Computed values

* gaseous CuF(OH), name: fluoro(hydroxo)copper: ωB97M-V//ωB97X-D3(BJ) (remark: not checked against measurements; a ground state's spin is unsure) IP_ad 11.13 eV
* gaseous InH3(SMe2), name: (dimethyl sulfide)trihydridoindium: r2SCAN-D4//ωB97X-D3(BJ) (remark: not checked against measurements; DFT may falsely share the charge between the ion's pieces) adiabatic ionisation energy (cation relaxes to weakly associated fragments) 7.97 eV
* gaseous C6F5, name: pentafluorophenyl radical: ωB97M-V//ωB97X-D3(BJ) (remark: a ground state's spin is unsure; spin-contaminated) IP_ad 9.63 eV
* gaseous VOBr3, name: tribromooxovanadium: CCSD(T)//ωB97X-D3(BJ) (remark: not checked against measurements) IP_ad 10.63 eV